Calculated properties

compound & symmetry & system & functional & remark & result \\
\hline
K$_{3}$VO$_{4}$ (potassium orthovanadate) & I-42m, #121 & (100) face, 8.3 Å thick layer & HISS & - & valence band maximum below the vacuum level 6.5 eV \\
wolframite-type magnesium molybdate & P2/c, #13 & Sb replacing Mo, substituted fraction x = 1/4 & DFT-r2SCAN & - & lattice parameter a 4.675 Å; cell length b 5.689 Å; c-axis length 4.961 Å; mean distance between the dopant and its 4 nearest neighbours 1.960 Å; volumetric strain based on volume per atom 1.248 % \\
LiFeO$_{3}$ & P1, #1 & neutral Li-site vacancy (site 2 of 2), 30 atoms/cell & DFT-PBEsol & not the ground state & net μ$_{spin}$ per cell 17 μ_B; largest local magnetic moment (spin contribution) 2.090 μ_B \\
(001) Mg$_{3}$SSe$_{2}$ surface & Immm, #71 & 11.4 Å thick layer & DFT-PBEsol & - & valence band maximum below the vacuum level 5.0 eV \\